TlCu4F7 [Immm, no. 71]
functional: DFT (r2SCAN)
atomic volume: 13.4 Å3/atom

C8H32N4O16P4 [P-1, no. 2]
functional: hybrid DFT (HSE06)
calculated energy gap: 7.47 eV

Ba2Sc2As2O [I4/mmm]
functional: DFT (r2SCAN)
Vzz at the O nucleus: 0.59 ×10²¹ V/m²
oxygen electric field gradient (EFG) asymmetry parameter: 0.00
magnitude of the O quadrupole coupling constant: 0.364 MHz
maximum oxygen nuclear quadrupole resonance (NQR) frequency: 0.109 MHz

TlErCdCl6 [P-31c, no. 163]
functional: r2SCAN+rVV10 shifted to the HSE06 gap
long-wavelength refractive index: 1.80
electronic dielectric constant: 3.25
refractive index at 589 nm: 1.84
birefringence Δn at long wavelengths: 0.006
birefringence (λ = 589 nm): 0.006
Abbe number Vd: 31

RbTlSiS3 [C2/m, no. 12]
functional: r2SCAN + SOC
SOC-induced valence-band spin splitting: 0.00 meV
α (VB spin splitting): 0.00 eV Å
magnitude of the conduction-band spin splitting: 0.00 meV
CB spin-splitting coefficient α: 0.00 eV Å

Na2BaRuF8 [P2/m, no. 10]
functional: DFT (r2SCAN)
energy offset ΔE to the next same-spin valence band: 0.71 eV

Sc4MgZn3 [P4/mmm, no. 123]
functional: DFT (r2SCAN)
E_f: -0.31 eV per atom

Hg2MnTa2Se6 [C2/m, no. 12]
functional: r2SCAN+rVV10
magnetization M: 0.00 μ_B/atom

BiAs3S6 [P2_1/m, no. 11]
functional: r2SCAN+rVV10 shifted to the HSE06 gap
n at 589 nm along the indicatrix axis 17° from the crystallographic c axis: 3.63
index of refraction at 589 nm along a principal axis tilted 36° from a: 4.52
nb(589 nm): 5.17

LaPd4Zn8 [I4/mmm, no. 139]
functional: DFT (r2SCAN)
mean Bader charge on lanthanum atoms: 1.53 e
mean Bader charge on palladium atoms: -0.69 e
mean Bader charge on zinc atoms: 0.15 e

C24H20Cl2CuN4O4 [P-1]
functional: r2SCAN+rVV10
Cu local moment: 0.63 μ_B

fluorite-type americium dioxide
functional: DFT (r2SCAN)
unscreened plasma energy of the conduction electrons: 3.10 eV
lowest volume plasmon energy Ep: 5.96 eV
percentage of solar radiation absorbed by an opaque slab: 68 %
visible light transmission (VLT) through a 10 nm film: 88 %
interband ε2 averaged over 800–2500 nm: 6.2

K2NaIrCl6 [I4/m]
functional: r2SCAN+rVV10
hole effective mass in the ab plane: 3.3 m_e
mh* (∥ c): 5.8 m_e

sodium tetrachlorobismuthate (NaBiCl4) [C2/c, no. 15]
functional: r2SCAN+rVV10
magnitude of the Bi quadrupole coupling constant: 82.1 MHz
maximum bismuth nuclear quadrupole resonance (NQR) frequency: 13.2 MHz

Mo2RhB2 [Immm, no. 71]
functional: DFT (r2SCAN)
imaginary part of the interband dielectric function at 3 eV: 20
imaginary part of the interband dielectric function at 5 eV: 12

La6AgIn5 [Cmmm, no. 65]
functional: DFT (r2SCAN)
occupation n_5d per La atom: 2.1
normalized first moment of the occupied La 5d projected density of states about EF: -1.68 eV
occupation n_4f per La atom: 0.1
normalized first moment of the occupied La 4f projected density of states about EF: -0.95 eV
occupation n_4d per Ag atom: 9.8
normalized first moment of the occupied Ag 4d projected density of states about EF: -4.67 eV

C6H4AgN3O3 [P2_1/c, no. 14]
functional: r2SCAN+rVV10
calculated energy gap: 2.40 eV

Y2Au3Zn4Ga [P-4m2, no. 115]
functional: DFT (r2SCAN)
reflectance at 450 nm: 42 %
reflectance at 550 nm: 56 %
reflectance at 633 nm: 70 %
reflectance at 650 nm: 71 %

Ba3TaP3O [Pnma]
functional: r2SCAN+rVV10
energy above hull (E_hull): 0.0 meV/atom
cohesive energy per atom: 5.27 eV per atom
theoretical density: 4.85 g/cc
DFT+SOC formation energy: -1.705 eV per atom

Ca2RhIr3Sb4 [P-4m2, no. 115]
functional: DFT (r2SCAN)
density of states at the Fermi level: 0.41 per eV per atom

CaLaN4 [C2, no. 5]
functional: DFT (r2SCAN)
mean Bader charge on calcium atoms: 1.51 e
mean Bader charge on lanthanum atoms: 1.76 e
mean Bader charge on nitrogen atoms: -0.82 e

BaMg5Ge2 [Immm]
functional: DFT (r2SCAN)
ρλ along the worst axis: 80.8 ×10⁻¹⁶ Ω m²

CaMgPd2 [P4/mmm, no. 123]
functional: DFT (r2SCAN)
imaginary part of the interband dielectric function at 3 eV: 6.3
imaginary part of the interband dielectric function at 5 eV: 3.7

CaPdSeO6 [P312, no. 149]
functional: DFT (r2SCAN)
energy above hull (E_hull): 60 meV/atom
cohesive energy per atom: 4.16 eV per atom
theoretical density: 4.91 g/cc